First-principles data

- clean Ir(111), band of the skeletal bend at N bonded to two C and two Ir (mixed with the antisymmetric Ir-N stretch of N bonded to two C and two Ir; skeletal bend at Ir bonded to 9 Ir and N; the lower in wavenumber of 2 such; one mode per cell) at the reacting site after the step SiMe3* → SiMe2* + Me* (earlier: SiMe3(NMe2) dissociates at its bond to NMe2), 1.0 nm² cell: r²SCAN+rVV10 (remark: the product may have lower forms) participation of the named motion in the band 45 %
- reaction Si2H6* → 2 SiH3* on Co/Si-terminated CoSi(100) precovered with 0.6 iPr-dad per nm², 1.56 nm² cell, iPr-dad: 1,4-diisopropyl-1,4-diazabutadiene: harmonic transition-state theory on RPBE//rev-vdW-DF2 common logarithm of the rate constant of the back reaction in s⁻¹ per site, at 300 °C and unit coverages 5.3, common logarithm of the reaction probability per surface collision from the gas phase at 300 °C, layer blocking not included 0.0
- amorphous Ga-Zn-O with Ga:Zn = 1:1, Zn atom (neighbours O at 1.95, 1.97, 2.00 and 2.04 Å; nearest metal Ga at 3.04 Å; 2.01 Å from the defect) at an O vacancy (charge +2; the missing O was bonded to 2 Ga and 1 Zn; nearest metals Ga at 1.6 Å, Ga at 2.0 Å, Zn at 2.0 Å, Zn at 3.0 Å and Zn at 3.4 Å): LAK on r²SCAN geometries (remark: such values missed their lab check; a learned potential made the glass; includes a lasting rearrangement of the glass) ⁶⁷Zn NMR quadrupolar coupling parameter C_Q -17.1 MHz, electric field gradient asymmetry parameter 0.26
- Si interface diffusion at the Rh(111) ∥ TaN(0001) CSL interface (WC-type TaN, N termination), matched at 16:13 surface cells, rotated by 13.9°, TaN strained by 1.5% and 1.5%: PBEsol (remark: the same calculation in r2SCAN missed its lab check; an idealized interface) ΔE for moving the solute from its most stable bulk Rh site to the segregation site (negative = downhill) -0.39 eV
- pseudomorphic Si0.5Ge0.5 on Si(001), Ge atom (bonded to 1 Si at 2.41 Å and 2 Ge at 2.46 to 2.53 Å; 2.0 Å from the defect's centre; 2.0 Å into the Si0.5Ge0.5 from the interface) at a Si vacancy (charge -1; spin moment 1 μB; 0.7 Å into the Si0.5Ge0.5 from the interface) in a stack: PBEsol ΔSCF on HSE06 geometries (remark: atoms' shifts narrowly missed their lab check; one small model of the interface; the mean of any spin-split line) Ge 2p core-level shift (CLS) from the mean binding energy inside the Si₀.₅Ge₀.₅ in the absence of the defect -0.69 eV
- the gas-phase silylation NbCp(CO)4 + SiH4 → Nb(SiH3)(CO)4 + CpH: ωB97M-V//ωB97X-D3(BJ) (remark: not checked against measurements; an atom bridges the metal and another atom in the product) enthalpy change of the reaction at 298 K 263.6 kJ mol⁻¹, reaction Gibbs energy Δ_rG at 100 °C and 1 bar 248.8 kJ mol⁻¹, reaction Gibbs energy Δ_rG at 200 °C and 1 bar 244.4 kJ mol⁻¹, reaction Gibbs energy Δ_rG at 300 °C and 1 bar 240.0 kJ mol⁻¹, reaction Gibbs energy Δ_rG at 400 °C and 1 bar 235.5 kJ mol⁻¹
- phosphorus substituting for ruthenium at the Σ9 (221)[11̄0] symmetric tilt grain boundary in CsCl-type RuAl, one solute atom per 0.80 nm²: RPBE (remark: not checked against measurements; the fracture surfaces are metastable) change in Griffith work of interfacial separation per solute atom (Rice-Wang, negative if embrittling), solute at the energetically preferred site on either fracture surface -1.70 eV
- bare (1̄11) surface of monoclinic ZrO₂, band of the Si-O stretch of O bonded to Si and two Zr (mixed with the skeletal bend at Si bonded to three C and O; one mode per cell) at the reacting site after the step SiMe3(NMe2) → SiMe3* + NMe2*, 1.3 nm² cell: PBEsol (remark: the product may have lower forms) bond length averaged over the stretching bonds 1.672 Å
- amorphous InGaZnO₄ generated with a cooling rate of 270 K/ps, O atom (bonded to 1 In, 1 Ga and 1 Zn; 2.16 Å from the defect) at an O vacancy with one H 2.1 Å away (charge -1; as H on metal; the missing O was bonded to 1 Ga and 3 Zn; the metals nearest to the vacant site are Ga at 1.7 Å, Zn at 1.8 Å, Zn at 2.0 Å, Zn at 2.6 Å and Zn at 2.7 Å): HSE06 on r²SCAN geometries (remark: such values missed their lab check; a learned potential made the glass; it may ionize in a larger cell; metals trap two of the electrons, and in HSE06 such forms are almost never as stable as charge +1; includes a lasting rearrangement of the glass) electric quadrupole coupling constant C_Q of the O-17 nucleus 5.53 MHz
- amorphous HfO₂ with 6.7 OH per nm², then with OH replaced by F at 5.0 per nm², recoil ejection of HfF from the surface, kick along the outward normal to the group HfF as a whole, which has 3 Hf-O and 2 Hf-F bonds to the surface and whose Hf lies 1.91 Å below the highest atom, 1.19 nm² cell at 0 K: r²SCAN (remark: a learned potential made the glass) mean Bader charge on the bonded O neighbors before the kick -1.27 e
- gas-phase reaction MoH2Cp2 + Si(NH2)(OSiH3)3 → MoH(NH2)Cp2 + SiH(OSiH3)3, second reactant: a molecular model of an amino group on oxide; surface modeled: silicon oxynitride: transition-state theory with Eckart tunneling on PBE0-D3(BJ)//ωB97X-D3(BJ) (remark: not checked against measurements; part of the path wasn't followed, so the barrier may be higher) base-10 logarithm of the limiting high-pressure rate constant k_∞ in cm³ molecule⁻¹ s⁻¹ at 100 °C -43.0, base-10 logarithm of the limiting high-pressure rate constant k_∞ in cm³ molecule⁻¹ s⁻¹ at 200 °C -37.8, base-10 logarithm of the limiting high-pressure rate constant k_∞ in cm³ molecule⁻¹ s⁻¹ at 300 °C -34.3, base-10 logarithm of the limiting high-pressure rate constant k_∞ in cm³ molecule⁻¹ s⁻¹ at 400 °C -31.9
- amorphous In-Zn-O with In:Zn = 5:1, O atom (bonded to 4 In at 2.08 to 2.26 Å), defect-free, quenched sample 7: LAK on r²SCAN geometries (remark: such values missed their lab check; a learned potential made the glass) electric quadrupole coupling constant C_Q of the O-17 nucleus -2.08 MHz
- As-substituted ZrSi₂(021) (Si-terminated, one Si → As, site depth 0.4 Å), axes c < a < b: BEEF-vdW on rescaled rev-vdW-DF2 geometries (remark: the same calculation in rev-vdW-DF2 missed its lab check on pure metals) reaction energy of As-for-Si substitution by AsH₃ gas, with 3/2 H₂(g) and solid Si as by-products -1.81 eV, ΔE_seg (this site minus the equivalent site at 5.3 Å depth) -1.03 eV
- (101) surface of α-cristobalite SiO₂ with 4.9 Q³ silanols/nm², band of the bend of OH bonded to Si (mixed with the Si-O stretch of OH bonded to Si; motion of the slab's own bonds; 2 modes per cell) at the reacting site before the step O-H* + SiMe3(OEt) → O-SiMe2(OEt)* + CH4, 1.6 nm² cell: PBEsol (remark: such values missed their lab check in r2SCAN+rVV10) intensity-weighted mean harmonic frequency 991 1/cm
- reaction Ti(N(CH3)2)2Cl2* → Ti(N(CH3)2)2Cl* + Cl* on Si-terminated C54-TiSi2(111) precovered with 13.9 H per nm², 1.36 nm² cell: rev-vdW-DF2 (remark: the surface itself rearranges; may include a further rebuilding of the surface) breaking Ti-Cl bond distance at the TS 3.46 Å, modulus of the imaginary harmonic frequency of the transition structure on a rigid slab 27 1/cm, net atomic Bader charges summed over the adsorbate in the transition state -0.09 e, ZPE(TS) − ZPE(reactant state) 0.00 eV
- a Ga dangling bond (backed by three N) near the interface of SiO2 on the polar faces of Al0.25Ga0.75N, 0.6 Å into the Al0.25Ga0.75N from interface 1, the metal face, (0001), of Al0.25Ga0.75N against SiO2, total charge 0, reaction: among the atoms of Ga• + H2S, a step that breaks Ga-O and S-H and forms Al-S, Ga-O and O-H: r²SCAN (remark: one path at one site in one model; not checked against measurements) ΔE = E_final − E_initial -0.15 eV
- Al7BN8 in Cm, Na on Al's site, an ordered alloy, on the 4b site with 4 N neighbours at a mean 1.90 Å: HSE06 (remark: a lower state may be missing; the host's gap may be too narrow) transition level ε(−/2−) measured from the VBM 1.82 eV, transition level ε(−/2−) measured down from the CBM 3.23 eV
- amorphous hydrogenated silicon with 10 at.% hydrogen content (simulated as H₁₂Si₁₀₈), reaction Si-H + H2S → Si-SH + H2 of one molecule with one Si-H bond, at one 1.5 Å bond picked as typical, with the attacked Si bonded to 1 H and 3 Si, and the leaving H to 1 Si: r²SCAN+rVV10 (remark: a learned potential made the glass; other bonds change too; some cells of the glass have a lower form) ΔE_ZPE (free gas + empty glass → pre-reactive complex) 0.07 eV
- A-type lanthanum oxide, Si_{La}-Sr_{La}, charge +1, spin 1/2, about C1 symmetry, nucleus: Si with 4 O at 1.65 to 1.67 Å, part of the defect, 3.4 Å from the atom with the most spin: PBEsol on HSE06 geometries (remark: a lower, rearranged state exists; the isotropic part lacks core polarization) ²⁹Si Fermi contact term 4.09 MHz, ²⁹Si anisotropic hyperfine parameter b (with A∥ = a + 2b) -0.33 MHz
- hydroxylated wurtzite ZnO(0001), with 5.6 bridging OH per nm², surface Zn atom (bonded to 3 O, and to N of the adsorbate; 1.1 Å below the adsorbate-free surface's top heavy atom) beside the adsorbed product of the step O-Sn(NMe2)3* + H2O → O-Sn(NMe2)2(OH)* + HNMe2 (earlier: Sn(NMe2)4 binds at O-H and loses NMe2 as HNMe2), coverage 0.92 per nm²: HSE06 ΔSCF on r²SCAN+rVV10 geometries (remark: its lab check passed, but had no case like this; the slab has an unscreened polarization field; the slab's own field lowers the top's lines by roughly 0.2 eV against the substrate's; its calibration, in a metal, may not carry over; the product may have lower forms) Zn 2p3/2 binding energy (referenced to the vacuum level of the adsorbate-free surface, calibrated to one measured line) 1024.38 eV
- Ti(N(CH3)2)2Cl2 adsorbed on Al-terminated Al3Ti(110) precovered with 8.6 C per nm², 1.4 nm² cell: rev-vdW-DF2 (remark: the surface itself rearranges; the layer rearranges into a lower form than its reference; it may split as it lands; the layer has a lower arrangement that the search missed; may include a further rebuilding of the surface) minimum bond length from adsorbed-species titanium to surface aluminum 2.88 Å, minimum bond length from adsorbed-species nitrogen to surface aluminum 1.92 Å, minimum bond length from adsorbed-species chlorine to surface aluminum 2.28 Å, maximum Ti–N bond distance in the adsorbate 2.15 Å, intra-adsorbate C–N bond length 1.48 Å, maximum Ti–Cl bond distance in the adsorbate 2.50 Å
- Pca2₁ ZrO₂ with Sc on 12.5% and Mo on 6.25% of the cation sites, stress-free, one quasi-random Zr26Sc4Mo2O64 cell, single domain, axis 1 the long one and 3 along the polarization as counted from fluorite: PBEsol (remark: not checked against measurements; uncertain, as one strain is very soft) d33 -2.9 pm/V, d31 -5.7 pm/V, d32 -3.5 pm/V, d15 -6.4 pm/V, d24 9.5 pm/V
- one Br atom on freestanding graphene with a di-vacancy, at the transition state for passing through: rev-vdW-DF2 on r²SCAN+rVV10 geometries (remark: bonds of the sheet break open) net magnetic moment 1 μB
- single Re adatom on the Cu(110) surface: transition-state theory on PBEsol with r²SCAN+rVV10's prefactor (remark: the same calculation in r2SCAN+rVV10 missed its lab check on barriers; the adatom is metastable, as it's lower once it enters or rearranges the surface; functionals disagree on its spin; the prefactor is assumed, and may be tenfold off) rate per path of the adatom exchange mechanism with a surface-layer atom at 25 °C 1.3e+10 s⁻¹, rate per path of the adatom exchange mechanism with a surface-layer atom at 100 °C 3.9e+10 s⁻¹, rate per path of the adatom exchange mechanism with a surface-layer atom at 250 °C 1.4e+11 s⁻¹
- elementary step Co(CO)₄* → Co(CO)₃* + CO* over the Al/Co termination of CoAl(110) after deposition of 14.3 Al atoms per nm², 0.91 nm² cell: RPBE//rev-vdW-DF2 (remark: the surface itself rearranges; no saddle was found on the path) activation energy along the proposed path, from the adsorbed reactant 1.38 eV, barrier along the proposed path, relative to the gas-phase reactant -0.46 eV
- MoC in P-6m2, Zn migration by the vacancy mechanism, on Mo's site, paired with a vacancy of Mo: RPBE on r²SCAN geometries (remark: the same calculation in r2SCAN missed its lab check) diffusion activation energy at constant vacancy concentration 2.15 eV
- amorphous In-Ga-Zn oxide (In:Ga:Zn = 3:1:1), In atom (bonded to 5 O at 2.09 to 2.21 Å), defect-free, quenched sample 7: LAK on r²SCAN geometries (remark: such values missed their lab check, which had only other elements; a learned potential made the glass) C_Q(¹¹⁵In) 272 MHz
- amorphous In-Ga-O with In:Ga = 2:1, In atom (with a share of the trapped electrons; neighbours O at 2.18, 2.18, 2.18 and 2.21 Å; nearest metal In at 2.82 Å; 1.88 Å from the defect) at an O vacancy with one H 2.6 Å away (charge -1; as H on metal; the missing O was bonded to 2 In and 1 Ga; the metals nearest to the vacant site are In at 1.4 Å, In at 1.9 Å, Ga at 2.2 Å, In at 3.4 Å and In at 3.4 Å): LAK ΔSCF on r²SCAN geometries (remark: not checked against measurements; a learned potential made the glass; metals trap two of the electrons, and in HSE06 such forms are almost never as stable as charge +1; without the cell's charged background, about 0.2 eV higher per unit of positive charge) In 3d core-level shift (CLS) from the mean In binding energy in the pristine film -0.26 eV
- Cu substituting for Ni at the Σ5 (210)[001] symmetric tilt grain boundary in fluorite NiSi₂, most stable site, one solute atom per 1.30 nm²: r²SCAN smallest Cu-Si spacing around the Cu solute 2.33 Å, smallest Cu-Ni spacing around the Cu solute 2.39 Å, Bader charge of the Cu solute -0.10 e, site volume of the Cu solute from Voronoi tessellation 13.4 Å^3
- reaction H₂O + Sn(OH)₃(OSnF₂(OH)) → SnF₂(OH)₂ + Sn(OH)₄ in aqueous solution, undissociated molecules at 1 mol/L in pure water, no explicit solvent: LC-ωPBE-D3(BJ)/SMD//B3LYP-D4 (remark: checked against only a few measurements) change in Gibbs energy on reaction at 25 °C -13.9 kJ mol⁻¹
- a single Co adatom on Ta(110) with Ge in a quarter of its top layer: r²SCAN+rVV10 (remark: the adatom is metastable, as it's lower once it enters or rearranges the surface; the clean slab's structure differs between functionals; the added element's arrangement is assumed) adatom–Ge bond length (shortest) at the most stable site 2.34 Å, elevation above the unadsorbed surface's outermost atom at the energetically lowest site 1.21 Å, Bader partial charge at the energetically preferred site -0.57 e, unsigned Hirshfeld spin moment of the adatom in its ground-state adsorption site 1.55 μB
- gaseous BBr3(py), name: tribromo(pyridine)boron: binary-encounter-Bethe (BEB) theory on G0W0 levels//ωB97X-D3(BJ) (remark: this method missed its lab check) total electron-impact ionization cross section at the peak 28.3 Å²